[r2SCAN+rVV10 with HSE06 band edges] Cs₂Sn(NH₂)₆ (P3̄, #147), vacancy on the N sublattice: emission width at 300 K (hole capture at charge 0) = 0.71 eV